DFT results

| Formula | Space group | System | Theory | Result |
|---|---|---|---|---|
| InSbCl6 | C2/m | - | DD-PBE0 | calculated energy band gap 2.73 eV |
| NaBa3Ta2O9 | #164 | +5.4% shear deformation between [1-100] and [11-20] | CHGNet 0.3.0 (machine-learned potential) | total energy per atom referenced to zero strain 5.505 meV/atom; tangential stress 2.164 GPa |
| Li4HF3 | Pm-3m | - | DFT (LDA) | E_form -2.46 eV per atom |
| Ge3Cl2Br4 | P-3m1 | - | r2SCAN+rVV10 | electron effective mass m* 0.45 m_0 |